According to optB88-vdW, 1T-chromium diselenide has a net magnetic moment μ of 0.75 Bohr magnetons per atom.
According to DFT-PBE, Al$_{16}$Fe$_{7}$Ti$_{6}$ (Immm, no. 71) has a net magnetic moment μ of 0.13 Bohr magnetons per atom.
According to PBE+U, MnNi2B2O6 (Pnnm) has a net magnetic moment μ of 0.00 Bohr magnetons per atom.
At the PBE+U level, layered Li$_{2}$MnO$_{3}$ (C2/m, no. 12) ([010] axis strained uniaxially by -0.8%) shows a net magnetic moment μ of 0.00 Bohr magnetons per atom.
According to DFT-PBEsol, Co$_{3}$Fe$_{4}$Ni (P4/mmm, no. 123) has a net magnetic moment μ of 2.12 Bohr magnetons per atom.
According to DFT-PBEsol, C14 Laves phase TiFe2 (P63/mmc) (+3% uniaxial strain along [11-20], other dimensions held) has a net magnetic moment μ of 0.43 Bohr magnetons per atom.
According to DFT (LDA), Fe (iron) (I4/mmm, no. 139) (under biaxial strain of +2.4% in the (001) plane) has a net magnetic moment μ of 0.00 Bohr magnetons per atom. Experimentally, Fe (bct, I4/mmm) has a saturation moment per atom of 2.2 μB (40 K, 0.8 nm film on MgO(001), Au capped, polarised neutron reflection).
According to DFT (r2SCAN), Fe2CoPt (R3m) has a net magnetic moment μ of 2.01 Bohr magnetons per atom.
At the r2SCAN+rVV10 level, Y2FeAl3 (R-3m) shows a net magnetic moment μ of 0.41 Bohr magnetons per atom.
According to PBE+U, As$_{17}$Eu$_{6}$Li$_{6}$ (I$\bar{4}$3m, no. 217) has a net magnetic moment μ of 1.43 Bohr magnetons per atom.
According to DFT (LDA), Fe2Pt3 (R-3m) (spins ferromagnetic) (remark: doubtful) has a net magnetic moment μ of 0.00 Bohr magnetons per atom.
At the DFT-PBE level, CaMnF4 (I4/mcm) (-2.4% biaxial strain in the (001) plane) shows a net magnetic moment μ of 0.83 Bohr magnetons per atom.
At the optB88-vdW level, Bi$_{2}$FeO$_{6}$Sc (R3, no. 146) ([0001] axis strained uniaxially by -0.75%) (remark: not the ground state) shows a net magnetic moment μ of 0.50 Bohr magnetons per atom.
At the PBE+U level, Li$_{4}$NiO$_{6}$Te (C2, no. 5) shows a net magnetic moment μ of 0.17 Bohr magnetons per atom.
At the DFT-PBE level, GdInO$_{3}$ (gadolinium indate) (C2/m, no. 12) (in the GdGaO$_{3}$ lattice) shows a net magnetic moment μ of 1.40 Bohr magnetons per atom.
At the DFT (LDA) level, GdLaPd4 (F-43m) shows a net magnetic moment μ of 1.16 Bohr magnetons per atom.